First-principles data

Within hybrid DFT (HSE06), K$_2$HAsO$_4$ (P2$_1$) is found to have a calculated lowest direct bandgap of 5.75 eV.